DFT results

1. molecular O₂ at an interstitial site in a-InGaZnO₄ with a reduced density of 5.53 g/cm³, cavity-adjacent position occupied in the 0 charge state by spin-triplet O₂, both O atoms uncoordinated by metal: DD-PBE0 (remark: a learned potential made the glass; not checked against measurements, and a related check on crystals missed; one site in one model; includes a lasting rearrangement of the glass) effective correlation energy U -0.14 eV
2. the reaction SiBr2Cl2* → SiBrCl2* + Br* on Si-terminated Mo5Si3(110): harmonic transition-state theory on optB88-vdW//rev-vdW-DF2 (remark: the same calculation in rev-vdW-DF2 missed its lab check on barriers; DFT didn't follow the whole path) log10 of the forward rate constant in s⁻¹ (200 °C) 9.1, log10 of the forward rate constant in s⁻¹ (300 °C) 9.8, log10 of the forward rate constant in s⁻¹ (400 °C) 10.2, log10 of the backward rate constant in s⁻¹ (300 °C, per site at unit coverages) -5.3, log10 of the reaction probability per collision from the gas (300 °C) -2.4
3. gas-phase ion-pair process e⁻ + VO(OH)₃ → VO(OH)₂⁺ + OH⁻ + e⁻: r2SCAN-D4//ωB97X-D3(BJ) (remark: not checked against measurements) thermochemical threshold energy at 0 K 11.23 eV
4. MoO₂F₂* → MoOF₂* + O* on Mo(111): RPBE//rev-vdW-DF2 (remark: this method puts whole depositions too far uphill) reaction energy (each species adsorbed separately) 0.00 eV
5. bare Ru(0001), C atom (bonded to 3 H and Al, and to Ru of the surface; one of 2 alike) of intact adsorbed AlMe2(OiPr), coverage 0.99 per nm²: r2SCAN+rVV10 (remark: at best metastable, as a reacted form is lower) shortest bond length C-H 1.09 Å, longest bond length C-H 1.11 Å, bond length C-Al 2.00 Å, bond length C-Ru (to the surface) 2.54 Å, height above the adsorbate-free surface's top heavy atom 2.6 Å
6. anatase (TiO₂), Pb dopant on a Ti site (Pb_Ti), chemical potentials referenced to the elemental phases: HSE (remark: a hybrid suits this metal reservoir poorly; not checked against measurements) formation energy with Fermi level in mid gap 8.29 eV, most stable charge with Fermi level in mid gap 0.00 e, formation energy with Fermi level at valence band top (charge 0) 8.29 eV
7. reaction Ir(EtCp)(cod)(g) + 30 H2O(g) → Ir(s) + 15 CO2(g) + 81/2 H2(g), cod: 1,5-cyclooctadiene: CCSD(T) with measured sublimation enthalpies reaction enthalpy at 298 K 13.55 eV
8. bare α-Al2O3(0001), O atom (bonded to H and C, and to Al of the surface) of intact adsorbed EtOH, coverage 0.73 per nm²: r2SCAN ΔSCF on r2SCAN+rVV10 geometries (remark: not checked against measurements) core-level O 1s binding-energy shift (relative to O bonded to H and C in gaseous EtOH) 1.12 eV, initial-state part of the O 1s shift (relative to O bonded to H and C in gaseous EtOH) 2.44 eV, final-state (screening) part of the O 1s shift (relative to O bonded to H and C in gaseous EtOH) -1.32 eV
9. Al₃Sc (No. 221), isolated [111] nanowire with a diameter of 0.93 nm, made, wire stoichiometry Al₂₁Sc₇, 28 atoms in the 1D unit cell: PBEsol on rescaled r2SCAN geometries (remark: this method missed its lab check on elements' work functions; run without spin, though it may be magnetic) work function 3.79 eV
10. clean Cu(111), S atom (bonded to 3 O and C) of intact adsorbed MeSO3H, adsorbed at an areal density of 1.14/nm²: PBEsol ΔSCF on r2SCAN+rVV10 geometries (remark: not checked against measurements) core-level S 2p3/2 binding-energy shift (relative to S bonded to 3 O and C in gaseous MeSO3H, after adding the adsorbate-free surface's work function) -1.48 eV
11. the reaction Al(CH3)* + H* → Al* + CH4* on Al/Ni-terminated NiAl(110): harmonic transition-state theory on RPBE//rev-vdW-DF2 log10 of the forward rate constant in s⁻¹ (200 °C, per site at unit coverages) -7.7, log10 of the forward rate constant in s⁻¹ (300 °C, per site at unit coverages) -4.1, log10 of the forward rate constant in s⁻¹ (400 °C, per site at unit coverages) -1.6, log10 of the backward rate constant in s⁻¹ (300 °C, per site at unit coverages) 0.3
12. amorphous RuO₂ film on Ru(0001) bearing 3.8 OH/nm² (model of the native oxide on Ru), MoCl5 adsorbed on a full inhibitor layer of acetic acid (bound by AcOH + OH* → C2H3O2* + H2O; 3.8 per nm²), surface cell area 1.57 nm²: r2SCAN+rVV10 (remark: its electronic state is in doubt; one patch of a glass that a learned potential made) shortest distance from the molecule's Cl to the surface's Ru 2.38 Å, shortest distance from the molecule's Mo to the surface's O 1.85 Å, height of the precursor's Mo above the undisturbed layer's top heavy atom -1.5 Å, net Bader charge of the adsorbed molecule -0.26 e
13. a-SiO₂ (4.1 OH/nm²), bis(cyclopentadienyl)cobalt adsorbed, surface cell area 1.45 nm²: r2SCAN+rVV10 (remark: one patch of a glass that a learned potential made; the slab has a lower form) change in the cell's dipole moment on adsorption (positive if its positive end points outward) 0.08 e Å, zero-point correction to the adsorption energy 0.06 eV, harmonic entropy of adsorption (250 °C, 1 bar) -173 J/(mol K)
14. clean Pt(111), reaction HfCl4 → HfCl3* + Cl* at a full inhibitor layer of acetylacetone (enol) (bound by Hacac → C5H7O2* + ½ H2; 2.4 per nm²), less one molecule per cell,, surface cell area 1.67 nm²: optB88-vdW//r2SCAN+rVV10 (remark: not checked against measurements) reaction energy (from the separated reactants to the adsorbed products) -1.41 eV
15. formation of SiOC(CH₃)(CHC(CH₃)(O))* and I* from SiIOC(CH₃)(CHC(CH₃)(O))* on the IrSi(011) surface terminated by Si atoms (axes chosen so that b < a < c): rev-vdW-DF2 Si-I distance in the transition state (breaking bond) 4.83 Å, magnitude of the transition state's imaginary frequency (rigid slab) 31 cm-1, net Bader charge on the adsorbate in the transition state -0.62 e, zero-point correction to the forward barrier -0.02 eV
16. bare (001) surface of monoclinic HfO₂, etch step (*F)3(*O)2(*OH)HfF → the surface without it + HfF4(g) (HfF4 leaving; once the site has reacted with 4 HF), 1.06 nm² supercell: rev-vdW-DF2//r2SCAN+rVV10 (remark: not checked against measurements; it's only for a move to another site; the surface is metastable, as it has a lower form) reaction energy (to the adsorbed products, before desorption) 0.65 eV
17. gas-phase dissociation GeCl2(OtBu)⁻ → GeCl2⁻ + OtBu: ωB97M-V//ωB97X-D3(BJ) (remark: not checked against measurements) dissociation energy at 0 K 3.76 eV
18. asymmetric 61.9° grain boundary (1 -5 5)/(-7 -1 1) (Σ17) in fcc Ag: RPBE (remark: not checked against measurements) grain boundary energy 0.29 J/m²
19. O adsorbed on Ta(110), 1.6 O atoms per nm², energetically preferred site: r2SCAN+rVV10 on rescaled rev-vdW-DF2 geometries (remark: the same calculation in rev-vdW-DF2 missed its lab check on pure metals) adsorption energy (O taken from gaseous H2O minus H2, negative if exothermic) -2.98 eV
20. a-InGaZnO (In:Ga:Zn = 2:1:1), O atom (neighbours Zn at 1.83 Å (which has 3 O), In at 2.06 Å (5 O), In at 2.17 Å (6 O)), defect-free, melt-quenched sample 1, broadened by 1 eV, energy scale aligned to the experimental peak of ZnO: r2SCAN with a full core hole (remark: such values missed their lab check; a learned potential made the glass) onset of the O K-edge absorption (where the cross-section reaches 0.25 Mb) 531.36 eV, centroid of the O K-edge absorption (over 528 to 548 eV) 538.69 eV, peak energy of the O K-edge absorption (1st of 3 peaks) 533.3 eV, peak energy of the O K-edge absorption (2nd of 3 peaks) 538.3 eV, peak energy of the O K-edge absorption (3rd of 3 peaks) 541.8 eV
21. two-atom system of uncharged Mg and Al in free space, lowest potential curve found, separated-atom asymptote set to zero: scalar-relativistic Hartree-Fock (remark: not checked against measurements) interaction energy (0.1 Å apart) 11609.5 eV, interaction energy (0.125 Å apart) 8156.9 eV, interaction energy (0.15 Å apart) 6030.2 eV, interaction energy (0.2 Å apart) 3588.4 eV, interaction energy (0.25 Å apart) 2269.5 eV, interaction energy (0.3 Å apart) 1504.4 eV
22. GaN in the wurtzite structure with 4.17% of its cations and 4.17% of its nitrogen atoms removed to form compensating vacancies, unstressed, Ga₄₆N₄₆ simulation cell, collective (uniform) polarization switching through a layered hexagonal intermediate structure: GGA-PBEsol (remark: the same calculation in r2SCAN+rVV10 missed its lab check; real films switch at far lower fields) intrinsic coercive field from the path's steepest slope (forward) 37.9 MV/cm, intrinsic coercive field from the path's steepest slope (backward) 37.9 MV/cm
23. CH on the Ru/Si-terminated CsCl-type RuSi(110) surface: optB88-vdW//rev-vdW-DF2 (remark: the same calculation in rev-vdW-DF2 missed its lab check) formation energy (against CH4(g) and H2(g)) 1.55 eV
24. gas-phase dissociative ionization e⁻ + GaMe(dmae) → GaMe⁺ + dmae + 2 e⁻, dmae: 2-dimethylaminoethoxo: r2SCAN-D4//ωB97X-D3(BJ) (remark: not checked against measurements) thermochemical threshold energy at 0 K 10.46 eV
25. β-Si3N4(0001) with 6.0 NH2 and 6.0 NH per nm², band of the Mo-N stretch of N bonded to Mo and Si (mixed with the twist of NH2 bonded to two Si; one mode per cell) at the reacting site before the step N-MoCl4* + NH3 → N-MoCl3(NH2)* + HCl (earlier: MoCl5 binds at N-H and loses Cl as HCl; one surface proton had also moved), 1.5 nm² cell: rev-vdW-DF2 (remark: such values missed their lab check in r2SCAN+rVV10) harmonic wavenumber 1056 cm-1
26. beta-Ga₂O₃ (C2/m) containing 1.6×10²¹ hydrogen atoms per cubic centimeter in place of 2.78% of its oxygen atoms, neutral impurity under periodic boundary conditions, site surrounded by 3 Ga (1 being tetrahedral), site-symmetry group m (Cs), cell held at the undoped r2SCAN lattice, without spin-orbit coupling: HSE06 on r2SCAN geometries (remark: this method missed its lab check; another form is close in energy, and other methods may prefer it) rise of the absorption edge (undoped host with as many electrons in rigid bands) 1.395 eV, optical effective mass (undoped host with as many electrons in rigid bands) 0.466 m_e, unscreened plasma energy (undoped host with as many electrons in rigid bands) 2.17 eV
27. amorphous In-Ga-Zn oxide (In:Ga:Zn = 1:1:4), O atom (bonded to 4 Zn at 1.96 to 2.07 Å), defect-free, quenched sample 4: r2SCAN with semicore states (remark: such values missed their lab check; a learned potential made the glass) quadrupole coupling C_Q of ¹⁷O 1.63 MHz
28. CCO* → C2* + O* on Rh(111): r2SCAN+rVV10//rev-vdW-DF2 (remark: not checked against measurements; the slab's lower magnetic state isn't used) reaction energy (each species adsorbed separately) 0.73 eV
29. D019 Mg₃Sn, structure optimized with r2SCAN: HSE product ρλ of resistivity and mean free path (constant mean free path, along a) 12.4 ×10⁻¹⁶ Ω m², product ρλ of resistivity and mean free path (constant mean free path, along c) 9.75 ×10⁻¹⁶ Ω m², product ρλ of resistivity and mean free path (constant mean free path, from the conductivity's mean over directions) 11.3 ×10⁻¹⁶ Ω m²
30. antiparallel bilayer of SnS2 on GaS sliding from AbbA BaC to AbbA CbA stacking, stacking notation starts at the bottom, capitals mark anions, common in-plane lattice imposed on the layers: LDA (remark: not checked against measurements; the LDA lacks long-range dispersion) interlayer binding energy (in AbbA CbA stacking) 9.52 meV/Å²
31. amorphous Ga₂O₃, O atom (neighbours Ga at 1.82 Å (which has 4 O), Ga at 1.98 Å (5 O), Ga at 2.00 Å (5 O)), defect-free, melt-quenched sample 4, broadened by 1 eV, energy scale aligned to the experimental peak of ZnO: r2SCAN with a full core hole (remark: such values missed their lab check; a learned potential made the glass) onset of the O K-edge absorption (where the cross-section reaches 0.25 Mb) 532.26 eV, centroid of the O K-edge absorption (over 528 to 548 eV) 539.03 eV, peak energy of the O K-edge absorption (1st of 4 peaks) 533.7 eV, peak energy of the O K-edge absorption (2nd of 4 peaks) 537.0 eV, peak energy of the O K-edge absorption (3rd of 4 peaks) 540.9 eV, peak energy of the O K-edge absorption (4th of 4 peaks) 546.4 eV
32. O-terminated TiN(111) (1 ML of O on the sites of the next N layer, with H on one third of the O atoms), N atom (in N2, which has no bond to the surface; bonded to N; accepting an H bond from O; one of 2 alike) of reacted N2O (split into N2 (with no bond to the surface) and O (on Ti)), adsorbed at an areal density of 1.08/nm²: PBEsol ΔSCF on r2SCAN+rVV10 geometries (remark: not checked against measurements; an idealized termination; other products may be lower; a charge-transfer final state, so the main line may lie higher) core-level N 1s binding-energy shift (relative to N bonded to N in gaseous N2O, after adding the adsorbate-free surface's work function) -4.28 eV